{"compound": "Pd5YInAsP", "space_group": "P4mm, #99", "method": "MACE-MPA-0 (machine-learned potential)", "formation energy [eV per atom]": -0.75}
{"compound": "Zn3Cd2Se3Te2", "space_group": "Cm, #8", "method": "r2SCAN meta-GGA", "formation energy [eV per atom]": -0.69}
{"compound": "Ga5N4P", "space_group": "R3m, #160", "method": "PET-MAD-S 1.6 (machine-learned potential)", "formation energy [eV per atom]": -0.48}
{"compound": "HfZr5C6", "space_group": "C2/m", "method": "HSE06 hybrid DFT", "remark": "doubtful: it includes the strain energy of another functional's geometry", "formation energy [eV per atom]": -1.02}